Calculated properties

Within r2SCAN ΔSCF on r2SCAN+rVV10 geometries, a Mo atom (in Cl2MoO; bonded to O and 2 Cl, and to 3 Si and 2 Co of the surface) of reacted MoOCl4 (split into Cl2MoO (on Co and Si), Cl (on Si) and Cl (on Co and Si)) on clean CoSi$_2$(111) surface with Si–Co–Si trilayer termination (coverage 0.91 per nm²) (remark: not checked against measurements; other products may be lower; less sure for a transition metal in a compound) is found to have a work-function-corrected Mo 3d5/2 binding-energy shift (φ of the adsorbate-free surface added) relative to Mo coordinated by O and 4 Cl in the free MoOCl$_4$ molecule of -6.36 eV, an initial-state part of the Mo 3d5/2 shift (relative to Mo bonded to O and 4 Cl in gaseous MoOCl4, after adding the adsorbate-free surface's work function) of -2.93 eV and a final-state (screening) part of the Mo 3d5/2 shift (relative to Mo bonded to O and 4 Cl in gaseous MoOCl4, after adding the adsorbate-free surface's work function) of -3.43 eV.

The etch step (*Ge)GeHF2 + HCl(g) → *GeH + GeHClF2(g) (HCl breaking the last Ge-Ge back bond) on Ge(111):H (1 H per top Ge) (1.25 nm² cell) was studied in r2SCAN+rVV10, where its Ge-Cl distance at the transition state (a bond that the reaction forms) equals 2.60 Å, its Ge-H distance at the transition state (a bond that the reaction forms) equals 1.88 Å, its chlorine–hydrogen separation in the transition state for the bond that breaks equals 1.79 Å, its TS bond distance of the Ge–Ge bond cleaved in the reaction equals 2.77 Å and its lower-bound value of the transition structure's imaginary frequency equals 784 cm^-1.

The recoil ejection of Cl from the surface of clean Mo(100) surface after addition of 7.6 Cl/nm² (kick along the outward normal to the Cl atom, which has 2 Cl-Mo bonds to the surface and is outermost, 0.79 nm² cell at 0 K, one trajectory after a recoil of 4.761 eV) was studied in r2SCAN molecular dynamics, where its normal kinetic energy of the Cl atom at 10.32 fs equals 3.98 eV, its normal kinetic energy of the Cl atom at 22.79 fs equals 2.79 eV, its normal kinetic energy of the Cl atom at 37.9 fs equals 1.85 eV, its normal kinetic energy of the Cl atom at 53.11 fs equals 1.32 eV and its normal kinetic energy of the Cl atom at 74.75 fs equals 0.96 eV.

Randomly distributed substitutional Pd on Ru sites in Ru (P6$_3$/mmc) (3.1 per 100 lattice sites, atoms at rest, averaged over directions) was studied in PBEsol + Kubo-Greenwood, where its ρ$_{res}$ equals 5.8 micro-ohm cm and its residual resistivity per unit defect concentration equals 1.9 μΩ cm per % of sites.

Within PBEsol at r2SCAN's lattice, Al on Y's site next to N on O's site in cubic Y2O3 (Ia-3) (charge +4, C1 symmetry) is found to have an average distance between the defect N atom and 2 neighboring O atoms of 1.351 Å and an average distance between the defect Al atom and 3 neighboring O atoms of 1.761 Å.

Within r2SCAN+rVV10//rev-vdW-DF2, CH$_2$OH on Rh(111) precovered with C5HF6O2 (hfac) at 1.3 per nm² (1.57 nm² cell, hfac: hexafluoroacetylacetonate) (remark: the same calculation in rev-vdW-DF2 missed its lab check on clean surfaces; the slab's lower magnetic state isn't used) is found to have a formation energy relative to CH$_4$(g), H$_2$O(g) and H$_2$(g) of 0.52 eV.

The band of the Si-O stretch of O bonded to Mg and Si (the higher in wavenumber of 2 such; one mode per cell) at the reacting site before the step Mg-O-H* + Hf(NMe2)4 → Mg-O-Hf(NMe2)3* + HNMe2 (earlier: MgCp2 binds at O-H and loses Cp as CpH, then H2O replaces the grafted group's Cp with OH, releasing CpH) on α-cristobalite SiO2(101) with 4.9 single silanols per nm² (1.6 nm² cell) was studied in r2SCAN+rVV10 (remark: such values missed their lab check in r2SCAN+rVV10; other bonds also changed, which the equation doesn't show), where its harmonic normal-mode frequency equals 1102 cm^-1 and its ν̃_harm with H replaced by ²H equals 1101 cm^-1.

Within LAK on r2SCAN geometries, a Zn atom (bonded to 3 O and 1 H; to 4 O without the defect; 1.71 Å from the defect) at interstitial H (charge -1; as H on metal; nearest metals Zn at 1.6 Å, Zn at 1.7 Å, In at 2.8 Å, Zn at 2.8 Å and Zn at 3.3 Å) in amorphous oxide of In and Zn in the atomic ratio 1:2 (remark: such values missed their lab check; a learned potential made the glass; usually not the lowest form at this charge) is found to have a ⁶⁷Zn quadrupole coupling constant (C_Q) of 23.1 MHz.

the reaction IrCp(CO)2* → Ir(cyclo[CCHCHCHCH])(CO)2* + H* on Ir(211) precovered with 7.7 NH per nm² (1.82 nm² cell) was studied in optB88-vdW//rev-vdW-DF2 (remark: the same calculation in rev-vdW-DF2 missed its lab check on clean surfaces' barriers), where its intrinsic activation energy of the surface step, from the adsorbed reactant equals 0.88 eV, its transition-state energy referenced to the vapor-phase reactant equals -1.86 eV and its TS energy shift, covered minus clean surface, gas-referenced equals 2.17 eV.

Within r2SCAN molecular dynamics, the recoil ejection of S from the surface of GaAs(100)-(2×2), ending in As-S pairs (kick along the outward normal to the S atom, which has 2 S-Ga and 1 S-As bonds to the surface and lies 0.35 Å below the highest atom, 1.28 nm² cell at 0 K, one trajectory after a recoil of 7.263 eV) is found to have a peak magnitude of the restoring force acting on the S recoil of 3.26 eV/Å, an outward normal displacement of S at peak force of 1.42 Å, a polar angle of the outgoing velocity as the S comes free of 46 deg, a kinetic energy of the outgoing sulfur atom transverse to the surface normal as it comes free of 0.51 eV, a kinetic energy E$_k$ of the slab as the sulfur atom comes free of the surface of 0.64 eV and a maximum atomic displacement in the slab as the S atom clears the surface of 0.47 Å.

Within HSE06 hybrid DFT, interstitial oxygen near the interface between amorphous La$_2$O$_3$ and the underlying amorphous SiO$_2$ (4.4 Å into the amorphous La2O3 from interface 1, bonded to 2 La + 1 Si at charge +2, bonded to 2 La + 1 Si at charge -2, Fermi level at the VBM of amorphous La2O3, against O2 molecules) (remark: one site in one model; includes a wider rearrangement of the stack; the defect moves or rebonds away from this site; not converged with the cell's size; its depth differs with its charge; not checked against measurements) is found to have a defect formation energy in charge state +1 of -0.96 eV.

Within HSE06 on r2SCAN geometries, an H atom (of a hydroxyl; nearest O at 1.019 and 1.53 Å; its O has Ga at 1.98 Å (which has 5 O), Zn at 1.98 Å (4 O), Zn at 2.00 Å (4 O)) at interstitial H (charge +1; as a hydroxyl; nearest metals Zn at 2.3 Å, Ga at 2.3 Å, Zn at 2.4 Å, Ga at 2.6 Å and Ga at 2.6 Å) in amorphous oxide of Ga and Zn in the atomic ratio 1:1 (remark: such values missed their lab check, which had only other elements; a learned potential made the glass) is found to have a ²H NMR quadrupolar coupling parameter C_Q of 0.149 MHz and a η (EFG) of 0.04.

Within binary-encounter-Bethe (BEB) theory on G0W0 levels//ωB97X-D3(BJ), gaseous InBr3(NHMe2) (name: tribromo(dimethylamine)indium) (remark: not checked against measurements) is found to have an incident electron energy at maximum ionization cross section of 67 eV.

Within r2SCAN meta-GGA, an O atom (bonded to 3 Ga; 3.95 Å from the defect) at an O vacancy (charge +2; the missing O was bonded to 2 In and 2 Ga; nearest metals Ga at 2.0 Å, Ga at 2.1 Å, In at 2.4 Å, In at 2.5 Å and Ga at 3.2 Å) in amorphous oxide of In and Ga in the atomic ratio 1:1 (remark: not checked against measurements; a learned potential made the glass; without the cell's charged background, about 0.2 eV higher per unit of positive charge; with the core hole its sign may differ) is found to have an initial-state ΔBE(O 1s) vs. the O mean in the defect-free film of 0.42 eV and an O 1s binding energy shift without final-state effects, relative to the same atom in the absence of the defect of 0.31 eV.

The etch step I2(g) → I (on the site's neighbour I) + I (on the site's neighbour Si), with the surface's Si-Si (the named bond) parted (the first reaction of I2 near the Si-Si chain bond of (*Si)(*SiH)SiI2; once the site has reacted with 1 HI) on Si(110):H (1 H per top Si) (1.25 nm² cell) was studied in rev-vdW-DF2//r2SCAN+rVV10 (remark: r2SCAN+rVV10 missed its lab check on barriers; a barrierless path may exist; a lower path may exist; another bond may react more easily), where its ΔE‡ relative to the adsorbed reactants equals 1.17 eV, its transition-state energy relative to the separated reactants equals 0.48 eV and its ΔE‡_rev equals 0.60 eV.

Within PBEsol on r2SCAN+rVV10 geometries, a free-standing (011) film of 5 cation layers cut from polar orthorhombic (Pmn21) HfO2 (indexed on a 3.4 × 5.1 × 3.8 Å cell, at -3% biaxial strain, bare, faces named by its polarization as cut) (remark: not checked against measurements; the film left that phase as it relaxed, and what it became depends on the search) is found to have a surface excess energy per unit area, averaged over both sides and referenced to the equally strained crystal of 0.763 J/m², an energy difference ΔE relative to the undeformed monoclinic (P21/c) bulk crystal of 387.0 meV per cation and a vacuum-level shift on going from the negatively to the positively polarised face of 0.00 eV.

polar o-Hf$_{0.5}$Zr$_{0.5}$O$_2$ with 12.5% of the cations replaced by Y and 3.12% of the O sites left vacant as compensation (clamped to the polar phase's (111) plane at +2% biaxial strain, in its own lowest orientation, one quasi-random Hf14Zr14Y4O62 cell) was studied in r2SCAN+rVV10 (remark: the best-oriented polar phase is strongly distorted), where its effective coordination number (ECN) of O equals 3.3 and its average length of bonds to O equals 2.155 Å.

Within transition-state theory with Eckart tunneling on CCSD(T)//ωB97X-D3(BJ), the gas-phase ligand-exchange reaction TiH$_2$F$_2$ + SiH$_4$ → TiH$_3$F + SiH$_3$F (remark: not checked against measurements; its basis overbinds saddles with such heavy atoms, so the barrier is probably too low) is found to have a common logarithm of the high-pressure limiting rate coefficient in cm³ molecule⁻¹ s⁻¹ at 100 °C of -24.4, a common logarithm of the high-pressure limiting rate coefficient in cm³ molecule⁻¹ s⁻¹ at 200 °C of -21.6, a common logarithm of the high-pressure limiting rate coefficient in cm³ molecule⁻¹ s⁻¹ at 300 °C of -20.0 and a common logarithm of the high-pressure limiting rate coefficient in cm³ molecule⁻¹ s⁻¹ at 400 °C of -18.8.

An In atom (bonded to 6 O; to 7 O without the defect; 2.60 Å from the defect) at interstitial H (charge -1; as a hydroxyl; nearest metals In at 2.5 Å, In at 2.5 Å, In at 2.6 Å, In at 2.8 Å and In at 3.2 Å) in amorphous oxide of In and Ga in the atomic ratio 3:1 was studied in r2SCAN meta-GGA (remark: not checked against measurements; a learned potential made the glass; metals trap two of the electrons, and in HSE06 such forms are almost never as stable as charge +1; includes a lasting rearrangement of the glass; without the cell's charged background, about 0.2 eV higher per unit of positive charge; with the core hole its sign may differ), where its initial-state ΔBE(In 1s) vs. the In mean in the defect-free film equals -0.66 eV and its In 1s binding energy shift without final-state effects, relative to the same atom in the absence of the defect equals -0.84 eV.

Within PBEsol ΔSCF on r2SCAN+rVV10 geometries, a Cl atom (in Cl2HOSi; bonded to Si; one of 2 alike) of the adsorbed product of the step O-SiCl3* + H2O → O-SiCl2(OH)* + HCl (earlier: SiCl4 binds at O-H and loses Cl as HCl) on amorphous InGaZnO$_4$ surface at a coverage of 6.9 OH per nm² (coverage 0.86 per nm²) (remark: its lab check passed, but had no case like this; one small patch, and a learned potential made the glass; the surface is metastable, as it has a lower form; the product may have lower forms) is found to have a binding energy E$_b$ of the chlorine 2p3/2 level with respect to the vacuum level of the surface without adsorbates (calibrated to one measured line) of 204.94 eV.

Within PBEsol on HSE06 geometries, a pair made of P at the Si position and F at the O position ($\mathrm{P_{Si}}$–$\mathrm{F_{O}}$) in zircon-type ZrSiO$_4$ (charge -1, spin 1/2, about C1 symmetry, nucleus: P with 3 O at 1.62 to 1.65 Å, part of the defect, 3.06 Å from the atom with the most spin) (remark: this charge is never the stable one; the isotropic part lacks core polarization; in a test radical the isotropic part was over 25% off the all-electron value) is found to have a ³¹P Fermi contact hyperfine constant of 240 MHz and a ³¹P dipolar HFC A$_{dip}$ (A∥ = A$_{iso}$ + 2A_dip) of 10.4 MHz.

Within binary-encounter-Bethe (BEB) theory on G0W0 levels//ωB97X-D3(BJ), gaseous HfCpF (name: (cyclopentadienyl)fluorohafnium) (remark: not checked against measurements; spin-contaminated) is found to have a 8 eV total electron ionisation (EI) cross-section of 0.684 Å², a 10 eV total electron ionisation (EI) cross-section of 1.67 Å², a 12 eV total electron ionisation (EI) cross-section of 2.96 Å², a 15 eV total electron ionisation (EI) cross-section of 4.88 Å², a 20 eV total electron ionisation (EI) cross-section of 8.54 Å² and a 30 eV total electron ionisation (EI) cross-section of 13.6 Å².

An O atom (bonded to 1 In and 3 Zn; 3.35 Å from the defect) at interstitial H (charge +1; as a hydroxyl; nearest metals Zn at 2.5 Å, In at 2.6 Å, In at 2.7 Å, Zn at 2.9 Å and In at 3.1 Å) in amorphous In-Ga-Zn oxide (In:Ga:Zn = 2:1:2) was studied in r2SCAN meta-GGA (remark: such values missed their lab check; a learned potential made the glass), where its C_Q (e²qQ/h) of ¹⁷O equals -3.37 MHz and its η (EFG) equals 0.63.

rock-salt GaN co-doped with 6.25 at.% Zn and 2.08 at.% W (cation basis) (stress-free, one quasi-random Ga44Zn3WN48 cell) was studied in r2SCAN+rVV10, where its effective coordination number (ECN) of Ga equals 5.9, its average length of bonds to Ga equals 2.105 Å, its effective coordination number (ECN) of Zn equals 5.9, its average length of bonds to Zn equals 2.180 Å, its effective coordination number (ECN) of W equals 5.2 and its average length of bonds to W equals 1.998 Å.

F on O's site next to Sc on Hf's site in HfZrO4 (Pc) (polar orthorhombic phase, Hf and Zr in alternate (001) planes, charge 0, on the O site with 2 Hf at 2.04 to 2.13 Å and 1 Zr at 2.17 Å, atom: F with 1 Sc at 2.15 Å, 1 Hf at 2.25 Å, 1 Zr at 2.28 Å and 4 O at 2.49 to 2.76 Å, part of the defect) was studied in r2SCAN ΔSCF (remark: such values missed their lab check, which had only other elements), where its F 1s core-level binding energy shift relative to substitutional F on the O site in charge state +1 equals -0.49 eV, its F 1s initial-state CLS vs. F_O (q = +1) equals -0.50 eV and its final-state contribution to the F 1s core-level shift relative to F on the O site in charge state +1 equals 0.01 eV.

Within LAK on r2SCAN geometries, an O atom (bonded to 1 In and 2 Ga; 3.67 Å from the defect) at interstitial H (charge -1; as H on metal; nearest metals In at 1.9 Å, In at 2.3 Å, Ga at 3.0 Å, Ga at 3.1 Å and In at 3.2 Å) in amorphous oxide of In and Ga in the atomic ratio 2:1 (remark: such values missed their lab check; a learned potential made the glass; usually not the lowest form at this charge) is found to have a C_Q (e²qQ/h) of ¹⁷O of 4.86 MHz.

Within r2SCAN meta-GGA, the recoil ejection of TiO from the surface of TiN(100) slab, bare before N was replaced by 2 O at 5.6 per nm² (kick along the outward normal to the group TiO as a whole with ligands that it shared with its neighbours, which has 3 Ti-N, 2 Ti-O and 1 O-Ti bonds to the surface and whose Ti lies 1.77 Å below the highest atom, 0.71 nm² cell at 0 K) is found to have a mean d_Ti-N to the surface prior to the kick of 2.20 Å, a mean d_Ti-O to the surface prior to the kick of 2.02 Å, a bond length d_O–Ti to the substrate before the impulse of 1.95 Å, an intra-group Ti-O bond length in the unkicked structure of 1.77 Å, a total QTAIM charge of the group prior to recoil of 0.98 e and an atoms-in-molecules (AIM) charge on the kicked Ti before the impulse of 2.03 e.

Ta at the Al position ($\mathrm{Ta_{Al}}$) in Al$_7$BN$_8$ (Cm) (an ordered alloy, on the 4b site with 4 N neighbours at a mean 1.90 Å, with the pure elements as reservoirs) was studied in HSE06 hybrid DFT (remark: a hybrid suits this metal reservoir poorly; not checked against measurements), where its ΔE$_f$(q = -2) with the Fermi energy at the VBM equals 12.42 eV.

Within r2SCAN meta-GGA, an O atom (bonded to 2 In and 2 Ga; 2.40 Å from the defect) at an O vacancy with one H 2.7 Å away (charge -1; as H on metal; the missing O was bonded to 1 In and 2 Ga; the metals nearest to the vacant site are Ga at 0.8 Å, In at 2.3 Å, Ga at 2.8 Å, Ga at 3.2 Å and Ga at 3.5 Å) in amorphous oxide of In and Ga in the atomic ratio 1:2 (remark: such values missed their lab check; a learned potential made the glass; metals trap two of the electrons, and in HSE06 such forms are almost never as stable as charge +1) is found to have a C_Q (e²qQ/h) of ¹⁷O of 2.44 MHz and a η (EFG) of 0.52.

Within HSE06 hybrid DFT, a pair made of the Li interstitial and Zn at the Ga position ($\mathrm{Li_{i}}$–$\mathrm{Zn_{Ga}}$) in monoclinic Ga$_2$O$_3$ (charge +1, spin 1/2, on the Ga site with 4 O at a mean 1.84 Å, about C1 symmetry, nucleus: O with 2 Ga at 1.90 to 2.01 Å and 1 Zn at 1.92 Å, with the most spin) is found to have a Fermi contact hyperfine coupling a$_{iso}$ of ¹⁷O of -80.4 MHz, an axial component of the ¹⁷O hyperfine tensor, (A∥ − A$_{iso}$)/2 of -99.5 MHz, a C$_Q$(¹⁷O) of -7.90 MHz, a quadrupole asymmetry parameter of 0.39, a Voronoi spin population of the atom of 0.621 electrons and a net s-electron spin within the atom's projector augmented-wave sphere of 0.014 electrons.

Ta at the Ti position ($\mathrm{Ta_{Ti}}$) in rhombohedral BaTiO$_3$ was studied in r2SCAN with HSE06 band edges + a polaron self-interaction correction (remark: spin-orbit coupling matters here, and is left out; less sure for a partly filled d or f shell; the host's gap is unsure; this method missed its lab check), where its transition level ε(0/+) measured from the VBM equals 3.53 eV and its transition level ε(0/+) measured down from the CBM equals 0.43 eV.

Within HSE06 hybrid DFT, the Nb_Mo+Cl_S complex, two substituents on neighbouring sites, in isolated free-standing monolayer 2H-MoS$_2$ (remark: not checked against measurements) is found to have a formation energy when neutral (from bcc Nb, Cl2 gas, bcc Mo and α-S) of -0.90 eV.